Compound & Space group & Functional & Result \\
\hline
Zr8S & P6_3/mcm & r2SCAN & largest atomic magnetic moment 0.59 μB; spontaneous magnetization 0.00 T; abs((N_↑ − N_↓)/(N_↑ + N_↓)) at E_F 0.00 %; energy by which FM order is favored over the best competing order -16 meV per magnetic atom \\
BeGe4O9 & C2/m & HSE06 & calculated minimum direct band gap 4.35 eV; calculated fundamental gap including spin–orbit effects 4.33 eV; theoretical density 5.73 g cm⁻³; energy relative to competing phases 19 meV/atom \\